Calculated properties

| crystal | symmetry | system | theory | result |
|---|---|---|---|---|
| LaCdSbO | P4/nmm, #129 | temperature: 300 K | DFT-r2SCAN | cubic forces at classical thermal displacements percent of harmonic 19; four phonon percent of heat carrying phonons scattering 9; tunnelling percent of conductivity 5 |
| HfP2Se6 | R3, #146 | - | r2SCAN+rVV10 | theoretical least direct gap 1.94 eV; theoretical band gap with spin-orbit coupling 1.84 eV |